Simulation summary

According to PBE, lead substituting for aluminum (4-fold site) in AlGaO₃ (No. 8) (16.7% Pb-doped) has a cell spin magnetic moment of 0.958 Bohr magnetons and a largest atomic spin magnetic moment of 0.412 Bohr magnetons.

At the PBEsol level, a neutral F interstitial in lonsdaleite (C) (P63/mmc) (72-atom cell) (remark: doubtful: the moment doesn't fit the electron count, so bands are partly filled on this k-mesh) shows a cell spin magnetic moment of 0.703 Bohr magnetons and a largest atomic spin magnetic moment of 0.066 Bohr magnetons.

According to mBJ, phosphorus substituting for oxygen (4-fold site) in AlInO₃ (No. 194) (sublattice concentration 1/18) has a cell spin magnetic moment of 1 Bohr magnetons and a largest atomic spin magnetic moment of 0.396 Bohr magnetons.

According to PBEsol, a neutral vacant rubidium site in antifluorite Rb₂Te (24 atoms per supercell) has a cell spin magnetic moment of 1 Bohr magnetons and a largest atomic spin magnetic moment of 0.072 Bohr magnetons.